Formula, Space group, System, Theory, Ionization potential [eV]
ordered Cd0.5Zn0.5S(11-20) surface, "P3m1, No. 156", 7.9 Å thick layer, PBE0@PBE, 7.2